Computed values

Task: estimate the r²SCAN result for RbYTe2 [P63/mmc].
Answer: elastic shear modulus 18 GPa and Young's modulus (Y) 45 GPa

Q: What does r²SCAN give for Zn11Sr [I41/amd]?
A: The elastic shear modulus is 59 GPa and the Young's modulus (Y) is 143 GPa.

Task: estimate the r²SCAN result for Mo2ScO6 [P21/c].
Answer: elastic shear modulus 109 GPa and Young's modulus (Y) 281 GPa

Task: estimate the r²SCAN+rVV10 result for Ga3Cs5Se7 [C2/m].
Answer: elastic shear modulus 7 GPa and Young's modulus (Y) 18 GPa

Q: What does r²SCAN give for In3Co [P42/mnm]?
A: The elastic shear modulus is 48 GPa and the Young's modulus (Y) is 121 GPa.

Task: estimate the r²SCAN result for InYS3 [Pnma].
Answer: elastic shear modulus 37 GPa and Young's modulus (Y) 97 GPa

Q: What does r²SCAN+rVV10 give for BaThCl6 [P-6]?
A: The elastic shear modulus is 15 GPa and the Young's modulus (Y) is 39 GPa.

Task: estimate the r²SCAN+rVV10 result for Ca3Sb2O [Cmcm].
Answer: elastic shear modulus 29 GPa and Young's modulus (Y) 72 GPa

Q: What does r²SCAN+rVV10 give for AgPbBr3 [Cmcm]?
A: The elastic shear modulus is 11 GPa and the Young's modulus (Y) is 30 GPa.

Task: estimate the r²SCAN+rVV10 result for Sc6GeSe5 [C2/m].
Answer: elastic shear modulus 52 GPa and Young's modulus (Y) 130 GPa

Q: What does r²SCAN give for NiScGe [Pnma]?
A: The elastic shear modulus is 69 GPa and the Young's modulus (Y) is 177 GPa.

Q: What does r²SCAN give for Sn2CuCoZr2 [P3m1]?
A: The elastic shear modulus is 69 GPa and the Young's modulus (Y) is 173 GPa.

Q: What does r²SCAN give for CoLaGe2 [Cmcm]?
A: The elastic shear modulus is 54 GPa and the Young's modulus (Y) is 136 GPa.

Task: estimate the r²SCAN result for La3O7P [C2/m].
Answer: elastic shear modulus 38 GPa and Young's modulus (Y) 97 GPa

Task: estimate the r²SCAN+D4 result for Sb3Se4 [C2/m].
Answer: elastic shear modulus 13 GPa and Young's modulus (Y) 33 GPa

Q: What does r²SCAN+rVV10 give for MnGe2Se4 [Cm]?
A: The elastic shear modulus is 19 GPa and the Young's modulus (Y) is 48 GPa.

Task: estimate the r²SCAN result for Ti6SiN4 [Cmcm].
Answer: elastic shear modulus 133 GPa and Young's modulus (Y) 333 GPa

Task: estimate the r²SCAN+rVV10 result for Zn4MgO5 [I4/m].
Answer: elastic shear modulus 87 GPa and Young's modulus (Y) 226 GPa

Task: estimate the PBEsol result for C54 titanium disilicide.
Answer: elastic shear modulus 121 GPa and Young's modulus (Y) 288 GPa
Experimentally, it has a shear modulus of 115 GPa and a Young's modulus of 260 GPa.

Task: estimate the r²SCAN result for Y2(CN2)3 (yttrium cyanamide) [C2/m].
Answer: elastic shear modulus 46 GPa and Young's modulus (Y) 122 GPa

Task: estimate the r²SCAN result for AlRu2Pa [P4/mmm].
Answer: elastic shear modulus 56 GPa and Young's modulus (Y) 153 GPa

Q: What does r²SCAN give for Al12MgSr7O24Se2 [R3m]?
A: The elastic shear modulus is 34 GPa and the Young's modulus (Y) is 89 GPa.

Task: estimate the r²SCAN result for Sc4TeS2 [Cmcm].
Answer: elastic shear modulus 35 GPa and Young's modulus (Y) 93 GPa

Q: What does r²SCAN give for Li3Sc(BO3)2 [P21/c]?
A: The elastic shear modulus is 54 GPa and the Young's modulus (Y) is 137 GPa.